Simulation summary

LAK on r²SCAN geometries predicts that a metal with a share of the trapped electrons at an O vacancy (charge 0) in amorphous In-Ga-Zn oxide (In:Ga:Zn = 4:1:1) (remark: such values missed their lab check; a learned potential made the glass; some sites aren't minima in HSE06) has a size of the quadrupole coupling C_Q of ⁷¹Ga (mean over 8 sites where that is Ga) of 16.8 MHz, a size of the quadrupole coupling C_Q of ⁷¹Ga (lowest of 8 sites where that is Ga) of 10.6 MHz, a size of the quadrupole coupling C_Q of ⁷¹Ga (highest of 8 sites where that is Ga) of 22.4 MHz and a scatter (1σ) of the size of the quadrupole coupling C_Q of ⁷¹Ga (over 8 sites where that is Ga) of 4.3 MHz. r²SCAN-D4/SMD//B3LYP-D4 with 12 explicit outer waters predicts that the reaction [Pb(C2H7NO)(H2O)3]²⁺ + C2H7NO ⇌ [Pb(C2H7NO)2(H2O)2]²⁺ + H2O in aqueous solution (ligand, in any protonation state: ethanolamine) (remark: the same calculation in ωB97M-V/SMD missed its lab check; the method's mean absolute error on like measurements is 2.9 log units; a structure keeps a stray imaginary mode) has a log10 of the binding constant at 25 °C of 2.7. HSE06 on r²SCAN geometries gives an O atom (bonded to 2 In and 1 Ga at 1.85 to 2.14 Å) in amorphous In-Ga-Zn oxide (In:Ga:Zn = 1:4:1) (defect-free, quenched sample 5) (remark: such values missed their lab check; a learned potential made the glass; the sign means little, as η is near 1) a quadrupole coupling C_Q of ¹⁷O of 5.53 MHz. ωB97M-V//ωB97X-D3(BJ) predicts that the gas-phase dissociative electron attachment e⁻ + Ni(OH)(dmamp) → Ni(OH)⁻ + dmamp (dmamp: 1-dimethylamino-2-methyl-2-propoxo) (remark: not checked against measurements; a ground state's spin is unsure) has a thermochemical threshold energy at 0 K of 3.46 eV. HSE06 on r²SCAN geometries predicts that an O atom (bonded to 4 In; 2.91 Å from the defect) at interstitial H (charge -1; as H on metal; nearest metals In at 1.8 Å, In at 2.3 Å, Ga at 2.5 Å, In at 3.2 Å and Ga at 3.5 Å) in amorphous In-Ga-O with In:Ga = 2:1 (remark: such values missed their lab check; a learned potential made the glass; usually not the lowest form at this charge) has a quadrupole coupling C_Q of ¹⁷O of -1.37 MHz. r²SCAN+rVV10 gives the band of the Si-O stretch of OH bonded to Si (mixed with the motion of the slab's own bonds; bend of OH bonded to Si; the 2nd highest in wavenumber of 3 such; 2 modes per cell) at the reacting site after the step O-H* + HfCl4 → O-HfCl3* + HCl on α-quartz SiO2(10-10) with 7.6 vicinal silanols per nm² (1.3 nm² cell) (remark: such values missed their lab check in r2SCAN+rVV10; the product may have lower forms; less sure, as it couples to atoms that were held) a harmonic wavenumber of the band's lowest mode of 925 cm-1, a harmonic wavenumber of the band's highest mode of 939 cm-1, a harmonic wavenumber (as seen by a field normal to the surface) of 939 cm-1 and a harmonic wavenumber (as seen by a field parallel to the surface) of 926 cm-1. r²SCAN+rVV10 gives the reaction SiCl4(g) → SiCl3* + Cl* (dissociative adsorption; the two halves go to neighbouring atoms of two dimers in one row) at whichever two nearby dimer atoms give the lowest path (bare Ge and bare Ge) on 2×1 reconstruction of the clean Ge(001) surface (surface cell area 2.56 nm²) a zero-point correction to the activation barrier (from the adsorbed state) of -0.02 eV, a zero-point correction to the transition-state energy (relative to the separated reactants) of -0.01 eV, a zero-point correction to the adsorption energy before reaction of 0.01 eV and a zero-point correction to the reaction energy (from the separated reactants to the product) of 0.01 eV. HSE06 gives the H_i–Ba_Hf pair in m-HfO2 (global-minimum configuration found for each charge state) (remark: not checked against measurements) a change in formation energy at a hydrostatic volume change of -1.5% (charge -1, Fermi level at the valence band top) of 377 meV, a change in formation energy at a hydrostatic volume change of +1.5% (charge -1, Fermi level at the valence band top) of -418 meV, a change in formation energy at +2% biaxial strain in the (001) plane (charge -1, Fermi level at the valence band top) of -868 meV, a change in formation energy at -1% strain under uniaxial stress along [100] (charge -1, Fermi level at the valence band top) of 163 meV and a change in formation energy at +1% strain under uniaxial stress along [100] (charge -1, Fermi level at the valence band top) of -181 meV. r2SCAN predicts that an extra Ag atom in ordinary-density amorphous SiO2 built by bond switching (defect charge 0, energetically preferred site of each cell, arithmetic mean over cells) (remark: this method missed its lab check; the glass is a bond-switching model) has a distance from Ag to its nearest atom of 3.21 Å. HSE06 on r²SCAN geometries gives an O atom (bonded to 3 In and 1 Zn; 3.92 Å from the defect) at interstitial H (charge -1; as H on metal; nearest metals Zn at 1.7 Å, In at 1.9 Å, Zn at 2.5 Å, Ga at 2.9 Å and In at 3.2 Å) in amorphous In-Ga-Zn oxide (In:Ga:Zn = 5:1:3) (remark: such values missed their lab check; a learned potential made the glass; usually not the lowest form at this charge) a quadrupole coupling C_Q of ¹⁷O of 2.15 MHz. HSE06-D3(BJ)//r²SCAN+rVV10 gives the etch step *Ga + *NH2 + HF(g) + H2O(g) → *Ga-F + H2O(g) + NH3(g) (HF turning NH2 into NH3, with H2O as the proton's relay) on GaN(10-10) with all top-layer Ga and N atoms singly terminated by NH2 and H, respectively (0.99 nm² supercell) (remark: not checked against measurements) a co-adsorption energy of both molecules before reaction (negative if bound) of -1.45 eV, a reaction energy (from the separated reactants to the separated products) of -0.69 eV, a reaction energy (from the separated reactants to the separated products, at the best site found) of -0.84 eV and a reaction energy (from the separated reactants to the adsorbed products, before desorption) of -1.16 eV. LDA gives a bilayer of GaSe-type In2SSe (S-In-In-Se from the bottom) on InSe sliding from AbbA BaaB to AbbA CbbC stacking (atomic planes listed from the bottom, A/B/C for anions, layers strained to share one in-plane unit cell) (remark: not checked against measurements) a peak interlayer shear stress (out of AbbA CbbC stacking) of 450 MPa. harmonic transition-state theory on r²SCAN+rVV10//rev-vdW-DF2 gives the Langmuir–Hinshelwood step HCOOH* + F* → HCOO* + HF* on the (0001) surface of Ru precovered with 11.8 F per nm² (1.02 nm² surface supercell) (remark: the same calculation in rev-vdW-DF2 missed its lab check on clean surfaces' barriers; an adsorbed state may be short-lived; only an estimate, as no saddle converged) a log10 of the backward rate constant in s⁻¹ (300 °C, per site at unit coverages) of 3.3. r²SCAN+rVV10 gives Pca2₁ ZrO2 with 3.12% Zn on cation sites, compensated by vacancies on 1.56% of O sites ((111) film, 0% biaxial strain, Zr31ZnO63 SQS cell, homogeneous polarization switching via the tetragonal phase) a volume per cation site (at the transition state) of 33.89 Å³ and a calculated band gap (at the transition state) of 4.19 eV. PBEsol predicts that O diffusion along the Σ9 (111)/(-1-15)[1-10] asymmetric tilt grain boundary in fcc Cu (remark: the same calculation in r2SCAN missed its lab check) has a segregation energy from its most stable site in bulk Cu (negative if bound) of -0.85 eV. LAK on r²SCAN geometries predicts that an O atom (bonded to 4 In; 2.67 Å from the defect) at interstitial H (charge -1; as H on metal; nearest metals Zn at 1.7 Å, In at 1.9 Å, In at 2.7 Å, In at 3.1 Å and In at 3.2 Å) in amorphous In-Zn oxide (In:Zn = 2:1) (remark: such values missed their lab check; a learned potential made the glass; usually not the lowest form at this charge) has a quadrupole coupling C_Q of ¹⁷O of -2.35 MHz. HSE06 ΔSCF gives a Ga atom (bonded to 4 O at 1.82 to 1.90 Å; 3.8 Å from the defect's centre; 2.8 Å into the amorphous InGaZnO4 from the interface) at interstitial O (charge 0; 6.2 Å into the amorphous InGaZnO4 from the interface) in a stack of amorphous SiO2 on amorphous InGaZnO4 (remark: atoms' shifts narrowly missed their lab check; one small model of the interface; includes a wider rearrangement of the stack; atoms move off their sites) a core-level Ga 2p binding-energy shift (relative to the mean line inside the amorphous InGaZnO4 without the defect) of -0.04 eV. r²SCAN ΔSCF gives a Ga atom (neighbours O at 1.78, 1.83, 1.84 and 1.93 Å; nearest metal In at 3.02 Å) in amorphous In-Ga oxide (In:Ga = 3:1) (defect-free, quenched sample 6) (remark: not checked against measurements; a learned potential made the glass) a core-level Ga 2p binding-energy shift (relative to its element's mean in the defect-free film) of 0.00 eV. r²SCAN+rVV10 gives Cu_Bi in paraguanajuatite (Bi2Se3) a Bader charge of the Cu atom (defect charge -2) of 0.41 e. HSE06 gives the Ti_Hf–Ga_Hf pair in ordered Hf0.5Zr0.5O2 (space group Pc, monoclinic) (ordered alloy, ground-state structure in each charge state) (remark: the pair may not be bound; the supercell may bias an open shell's anisotropy; not checked against measurements) a slope of the formation energy with tensile biaxial strain in the (001) plane (charge -2, Fermi level at the valence band top) of -3 meV/% and a slope of the formation energy with tensile strain under uniaxial stress along [100] (charge -2, Fermi level at the valence band top) of 9 meV/%. PBEsol predicts that the band of the symmetric Si-Cl stretch of Cl bonded to Si (mixed with the Ge-Si stretch of Si bonded to three Cl and Ge; the higher in wavenumber of 2 such; one mode per cell) at the reacting site after the step SiHCl3(g) → SiCl3* + H* (at the two atoms of one dimer (bare Si and bare Ge)) on clean, 2×1-reconstructed (001) face of silicon (2.4 nm² supercell) (remark: the product may have lower forms) has a mean length of the stretching bonds of 2.057 Å. r2SCAN gives Zn_i migration in RuSi (space group Pm-3m, cubic) a magnetic moment of Zn (at the transition state) of 0 μB, a relaxation volume (at the transition state) of 25.3 Å³, a shortest Zn-Si distance (at the transition state) of 2.11 Å and a shortest Zn-Ru distance (at the transition state) of 2.32 Å. optB88-vdW on rev-vdW-DF2 geometries gives an ordered monolayer of the phosphonic acid C12H27O3P (R-PO(OH)2 → RPO3* + H2, R = dodecyl) on clean Ni(111) (molecular coverage 4.81 nm⁻², 1 per periodic cell) (remark: not checked against measurements; noisy by about 0.05 eV) a work function of the uncoated surface of 5.39 eV. r²SCAN ΔSCF on r²SCAN+rVV10 geometries gives a surface N atom (bonded to 4 Ta, and to Zr of the adsorbate; 0.3 Å above the adsorbate-free surface's top heavy atom) beside intact adsorbed ZrCp(NMe2)3 on distorted form of the adsorbate-free c-TaN(100) surface (coverage 0.65 × 10¹⁴ cm⁻²) (remark: its lab check passed, but had no case like this; the thin slab distorts; the surface is metastable, as it has a lower form; the slab is probably too thin, so it may be 0.4 eV off) a core-level N 1s binding energy (from the Fermi level, calibrated to one measured line) of 397.76 eV, a core-level N 1s binding-energy shift (relative to the substrate's own line) of -0.66 eV, an initial-state part of the N 1s shift (relative to the substrate's own line) of -0.73 eV and a final-state (screening) part of the N 1s shift (relative to the substrate's own line) of 0.07 eV.